Simulation summary

We ran PET-MAD-S 1.6 (machine-learned potential) on BeSe in P4_2/mnm (uniaxial strain ∥ [001]: -1%) and found that its lowest optical phonon at the zone centre (negative if imaginary) is 45.06 cm⁻¹, its mean lattice thermal conductivity at 300 K is 39.73 W/(m K), its lattice thermal conductivity across the c axis at 300 K is 32.56 W/(m K), its lattice thermal conductivity along the c axis at 300 K is 54.08 W/(m K) and its mean lattice thermal conductivity at 300 K with a single isotope of each element is 52.86 W/(m K).
When VMo in Imma is calculated with HSE, the lowest optical phonon at the zone centre (negative if imaginary) is 202.6 cm⁻¹.
When Rb5AuI4 in I4/mmm (+0.5% (001) biaxial strain) is calculated with GGA-PBEsol, the lowest optical phonon at the zone centre (negative if imaginary) is 13.03 cm⁻¹, the mean electronic relative permittivity is 3.006, the long-wavelength refractive index (mean over directions) is 1.734 and the birefringence (extraordinary less ordinary index) is -0.002.
We ran HSE on Tl2LiYI6 in Fm-3m and found that its lowest optical phonon at the zone centre (negative if imaginary) is -36.27 cm⁻¹.